| Compound | Symmetry | System | Functional | Result |
|---|---|---|---|---|
| monoclinic GeSiO4 | C2 | (1 0 0) face, thickness t = 4.2 Å | HSE06@PBE | calculated minimum vertical band gap 6.258 eV |
| ZrTiO4 | I-4m2 | (100) surface, 7.7 Å film | MACE-MPA-0 (machine-learned potential) | surface energy per unit area 0.5 J/m^2 |